Computed values

With rev-vdW-DF2, we obtain for a 2D sheet of Hf2 S3 Te1 (C2/m) (number of layers: 4) a CBM depth below vacuum of 5.07 eV.
With DFT-PBEsol, we obtain for a neutral missing titanium atom (VTi) (site 2 of 2) in C5 Hf1 Ti4 (I4/mmm) (calculated in a cell of 50 atoms) (remark: doubtful: the cell's symmetry or starting geometry may have kept it from a lower structure) a DOS near E_F (about ±0.4 eV) of 0.230 states/eV per atom.
With r²SCAN+SOC, we obtain for P substituting for Te (site 3 of 3) in Y8Sb3Te4 (C2/m) (1 in 8) (remark: doubtful: it includes the strain energy of another functional's geometry) an energy of substitution of -0.90 eV.
Calculations on Au substituting for Ni in LaNiCuGa (R3m) (1 in 8) with DFT-PBEsol yield an energy of substitution of -0.12 eV.
With PET-MAD-S 1.6 (machine-learned potential), we obtain for Bi1 Sc2 Te3 Y2 (Cmmm) an arithmetic mean of the Voigt and Reuss shear moduli of 25.85 GPa, a Young's modulus E in the Hill approximation of 67.77 GPa, a frequency of the highest optical mode at Γ in the computed cell of 181.4 cm^-1, an alloy formation enthalpy from the Cmmm parent compounds Sc4BiTe3 and Y4BiTe3 of 16.07 meV per atom, a VRH Poisson's ratio of 0.311 and a v_L (polycrystal) of 3.846 km/s.
Calculations on the (100) surface of BeHgZnS3 (Imm2) (3.7 Å film) with PET-OMAD-S (machine-learned potential) yield a surface energy of 0.33 J m-2.
With SCAN, we obtain for Bi2 O6 Pb1 (P-31m) a volume of 16.0 Å3/atom.
Calculations on Al5 As1 N4 (Cm) with DFT-PBEsol yield a DOS near E_F (about ±0.4 eV) of 0.086 states/eV per atom.
With hybrid DFT (HSE06), we obtain for Ba1 Cl4 Eu3 H4 (I4mm) a heat of formation of -1.68 eV atom⁻¹.
With DFT (r2SCAN), we obtain for Al1 C1 Nb1 Zr1 (P-6m2) a DOS near E_F (about ±0.4 eV) of 0.354 states/eV per atom.
Calculations on a (110)-oriented surface of Ca1 Mg1 Y1 Zn1 (P4mm) (5.0 Å thick film) with HSE12s (remark: doubtful: it includes the strain energy of another functional's geometry) yield a surface energy of 0.76 J m-2.
With hybrid DFT (HSE06), we obtain for a (110)-oriented surface of Mg4 Rh5 Sc1 (P4/mmm) (4.4 Å thick film) a work function φ of 3.87 eV.